Simulation summary

Cu in #225, substitutional-interstitial Al-C pair (Al on the Cu site), supercell of 108 sites, pair distance 4.04 Å, 1 shared host neighbour, C with 6 neighbouring Cu by PBEsol on rescaled r2SCAN geometries (remark: not checked against measurements; may not be converged with the k-mesh) → E_bind (> 0 attractive, < 0 repulsive) 0.007 eV